Be2BaAsP (I4mm) was studied in r²SCAN, where its nearest neighbours (Be–P) equals 2.26 Å, its nearest neighbours (Be–As) equals 2.32 Å and its nearest neighbours (Ba–P) equals 3.33 Å. Within r²SCAN, KTlF3 (P-1) is found to have a nearest neighbours (Tl–F) of 2.18 Å and a nearest neighbours (K–F) of 2.63 Å. Within r²SCAN, IrLaCa (Pnma) is found to have a nearest neighbours (La–Ir) of 2.80 Å and a nearest neighbours (Ca–Ir) of 3.18 Å. CuC3H6S3I (P-1) was studied in r2SCAN+rVV10, where its nearest neighbours (C–H) equals 1.09 Å, its nearest neighbours (C–S) equals 1.67 Å, its nearest neighbours (Cu–S) equals 2.21 Å and its nearest neighbours (Cu–I) equals 2.61 Å. ErAl3C3 (P63/mmc) was studied in r²SCAN, where its nearest neighbours (Al–C) equals 1.97 Å and its nearest neighbours (Er–C) equals 2.52 Å. Sn6Nb6Tb (P6/mmm) was studied in r²SCAN, where its nearest neighbours (Nb–Nb) equals 2.89 Å, its nearest neighbours (Nb–Sn) equals 2.92 Å and its nearest neighbours (Tb–Sn) equals 3.13 Å. C15H8Cl2Fe2O7 (P-1) was studied in r2SCAN+rVV10, where its nearest neighbours (H–C) equals 1.08 Å, its nearest neighbours (C–O) equals 1.14 Å, its nearest neighbours (C–C) equals 1.42 Å, its nearest neighbours (C–Cl) equals 1.74 Å and its nearest neighbours (Fe–C) equals 1.76 Å. TaInLi4O6 (C2) was studied in r²SCAN, where its nearest neighbours (Ta–O) equals 1.98 Å, its nearest neighbours (Li–O) equals 2.08 Å and its nearest neighbours (In–O) equals 2.15 Å.